Computed values

At the DFT-r2SCAN level, Ba3Gd(BO3)3 (space group R-3, No. 148) shows a NN B–O separation of 1.37 angstrom, a NN Gd–O separation of 2.28 angstrom and a NN Ba–O separation of 2.66 angstrom.

According to DFT-r2SCAN, NaAlCr2O8 (space group C2/m, No. 12) has a Vzz(Na) of -0.86 ×10²¹ V/m², a Na quadrupolar asymmetry parameter ηQ of 0.68, a magnitude of e²qQ/h at the Na site of 2.16 MHz, a max. NQR freq. (Na) of 1.16 MHz, a Vzz(Al) of 0.185 ×10²¹ V/m² and an Al quadrupolar asymmetry parameter ηQ of 0.61.

At the DFT-r2SCAN level, ZrCoNi4 (space group F-43m, No. 216) shows a mean net atomic charge of Zr from Bader analysis of 1.67 e, a mean net atomic charge of Co from Bader analysis of 0.01 e and a mean net atomic charge of Ni from Bader analysis of -0.42 e.

At the DFT-r2SCAN level, C14 Laves phase KAu2 (space group P63/mmc) shows a lightness (L*) of 67, a CIELAB a* of -4, a CIELAB b* of -11 and a C* (CIELAB color) of 12.